Computed values

1. MoInO4 (Cmmm), (010) surface, 6.8 Å film: r2SCAN nearest-neighbor distance averaged over all atoms 1.988 angstrom, slab thickness between the outermost nuclei 6.088 angstrom, minimum distance between any two atoms 1.926 angstrom
2. Ta5W4 (I4/mmm), (110) surface, 6.8 Å film: r2SCAN nearest-neighbor distance averaged over all atoms 2.741 angstrom, slab thickness between the outermost nuclei 4.497 angstrom, minimum distance between any two atoms 2.734 angstrom